According to transition-state theory on HSE06-D3(BJ)//r2SCAN+rVV10 with a ωB97M-V cluster correction, the reaction O-H* + Al(OiPr)3 → O-Al(OiPr)2* + iPrOH (first ligand exchange) on (101)-oriented alpha-cristobalite SiO2 with a silanol number of 4.9 OH/nm2 (all single silanols) (simulation box cross-sectional area: 1.63 nm2) (remark: r2SCAN+rVV10 missed its lab check on barriers; the products lie above the transition state) has a base-10 logarithm of the forward reaction rate constant (s⁻¹) from the adsorbed complex at 100 °C of 9.7, a base-10 logarithm of the forward reaction rate constant (s⁻¹) from the adsorbed complex at 200 °C of 10.3, a base-10 logarithm of the forward reaction rate constant (s⁻¹) from the adsorbed complex at 300 °C of 10.6 and a base-10 logarithm of the forward reaction rate constant (s⁻¹) from the adsorbed complex at 400 °C of 10.9. According to LAK on r2SCAN geometries, a Ga atom (bonded to 4 O; 3.65 Å from the defect) at interstitial H (charge +1; as a hydroxyl; nearest metals Ga at 2.3 Å, Zn at 2.3 Å, Ga at 2.7 Å, Ga at 3.0 Å and Ga at 3.6 Å) in a-GaZnO (Ga:Zn = 5:1) (remark: such values missed their lab check; a learned potential made the glass; the sign means little, as η is near 1) has a nuclear quadrupole coupling constant C_Q of ⁷¹Ga of 20.4 MHz. According to ωB97X-D3(BJ), the reactant complex of the gas-phase protolysis MoO2Cl2 + CH3C(O)OH → MoO2(CH3C(O)O)Cl + HCl (singlet) has a Mo–Cl distance (bond broken in the reaction) of 2.33 Å, a MBO of the Mo–Cl bond that breaks in the reaction of 0.83, a H–O distance (bond broken in the reaction) of 0.98 Å, a MBO of the H–O bond that breaks in the reaction of 0.90, a Mo–O separation for the bond created by the reaction of 2.38 Å and a Mo-O Mayer bond order (bond formed by the reaction) of 0.20. According to ωB97X-D3(BJ), the TS of the protolysis SiH2I2(g) + PH3(g) → PH2SiHI2(g) + H2(g) (on the S = 0 spin surface) has a breaking Si–H bond length of 1.80 Å, a MBO of the breaking Si–H bond of 0.46, a breaking H–P bond length of 1.54 Å, a MBO of the breaking H–P bond of 0.67, a length of the forming Si–P bond of 2.25 Å and a Mayer bond order of the forming Si-P bond of 0.97. According to rev-vdW-DF2//r2SCAN+rVV10, the removal of one surface atom as SiBr4(g) on Br-covered (7.7 per nm²) rearranged C54-TiSi2(001), starting from the bare surface (periodic surface cell, 1.57 nm² in area) (remark: not checked against measurements; a rebuilt layer, which a real surface needn't reach; an upper bound; r2SCAN+rVV10's magnetism here may be an artefact) has a ΔE_rem (minimum over sites found, any ligands supplied by the surface) of 2.43 eV. At the hybrid DFT (HSE06) level, Si substituting for Hf neighboring Ti substituting for Hf in monoclinic HfO2 [P21/c, #14] (energetically preferred configuration in each charge state) (remark: the supercell may bias an open shell's anisotropy; not checked against measurements) shows a hydrostatic strain-induced shift in formation energy for charge state q = -1 at ΔV/V = -1.5%, with EF at the valence band maximum of -4 meV, a hydrostatic strain-induced shift in formation energy for charge state q = -1 at ΔV/V = +1.5%, with EF at the valence band maximum of 11 meV, a strain-induced shift in formation energy under -2% in-plane biaxial strain on (001), q = -1, EF = E_VBM of -374 meV, a strain-induced shift in formation energy under +2% in-plane biaxial strain on (001), q = -1, EF = E_VBM of 174 meV, a ΔEf (q = -1, EF = E_VBM) at -1% strain under uniaxial stress along [100] of -10 meV and a ΔEf (q = -1, EF = E_VBM) at +1% strain under uniaxial stress along [100] of 11 meV. At the r2SCAN with semicore states level, an O atom (bonded to 3 In at 2.04 to 2.15 Å) in a-InZnO (In:Zn = 2:1) (no defects, quench #3) (remark: such values missed their lab check; a learned potential made the glass) shows a ¹⁷O quadrupolar coupling constant C_Q of 2.74 MHz. According to DFT (r2SCAN), an O atom (bonded to 1 Ga and 2 Zn; to 2 Ga and 2 Zn without the defect; 2.51 Å from the defect) at an O vacancy with one H 3.0 Å away (charge -1; as H on metal; the missing O was bonded to 2 Ga and 2 Zn; the metals nearest to the vacant site are Ga at 1.1 Å, Ga at 1.7 Å, Zn at 2.5 Å, Ga at 3.2 Å and Zn at 3.4 Å) in a-GaZnO (Ga:Zn = 2:1) (remark: such values missed their lab check; a learned potential made the glass; metals trap two of the electrons; includes a lasting rearrangement of the glass) has a ¹⁷O quadrupolar coupling constant C_Q of 4.46 MHz and a quadrupolar asymmetry of 0.88.